First-principles data

crystal	case	method	remark	result
aminated monoclinic HfO2(001), with 3.8 bridging NH2 and 3.8 bridging OH per nm², then modified (added HCl: 0.9 per nm²)	recoil ejection of Cl from the surface, kick along the outward normal to the Cl atom, which has 1 Cl-Hf bond to the surface and lies 0.25 Å below the highest atom, 1.06 nm² cell at 0 K	r²SCAN+rVV10 on r²SCAN geometries	not checked against measurements	unrelaxed removal energy of neutral Cl (all atoms fixed) 5.67 eV
OH-terminated α-cristobalite SiO2(101) with 4.9 single Si-OH groups per nm²	band of the C-C stretch of CH3 bonded to C (one mode per cell) at the reacting site after the step O-MoCl4* + BEt3 → O-MoEtCl3* + BEt2Cl (earlier: MoCl5 binds at O-H and loses Cl as HCl), 1.6 nm² cell	rev-vdW-DF2	the product may have lower forms	avg. bond length (stretching bonds) 1.529 Å
NH2 adsorbed on Ru(10-15) precovered with 1.2 dmpd per nm²	1.69 nm² cell, dmpd: 2,4-dimethylpentadienyl	RPBE//rev-vdW-DF2	the same calculation in rev-vdW-DF2 missed its lab check on clean surfaces; the clean surface's cell may differ in width	change in adsorption energy relative to the clean surface (positive = weaker binding) 0.17 eV